First-principles data

Task: estimate the r²SCAN+rVV10 result for the band of the Si-O stretch of OH bonded to Si (mixed with the bend of OH bonded to Si; motion of the slab's own bonds; the lower in wavenumber of 2 such; 2 modes per cell) at the reacting site before the step O-MoOCl3* + NH3 → O-MoOCl2(NH2)* + HCl (earlier: MoOCl4 binds at O-H and loses Cl as HCl) on hydroxylated α-cristobalite SiO2(101) (single silanols, 4.9 OH/nm²) (in-plane cell area of 1.6 nm²) (remark: such values missed their lab check in r2SCAN+rVV10; less sure, as it couples to atoms that were held).
Answer: intensity-weighted harmonic frequency ΣI_iω_i/ΣI_i 888 cm⁻¹